[RPA@r2SCAN] cubic RbKF2 (Fm-3m): E_form = -2.82 eV/atom
[PBEsol] TiW6Ga (Amm2): E_form = 0.02 eV/atom
[PBEsol] MgLi2SiSSe3 (Cm): E_form = -1.01 eV/atom
[r2SCAN+SOC] orthorhombic Ti3Mo5 (Cmmm): E_form = -0.07 eV/atom
[PET-MAD-S 1.6 (machine-learned potential)] TiNbIr6 (P4/mmm): E_form = -0.73 eV/atom
[PBEsol] tetragonal SrAg2Se2 (I4/mmm): E_form = -0.81 eV/atom
[LDA] Cd4STe3 (R3m): E_form = -0.41 eV/atom
[r2SCAN+D4] CsRbI2 (P4/mmm) (remark: doubtful: it includes the strain energy of another functional's geometry): E_form = -1.91 eV/atom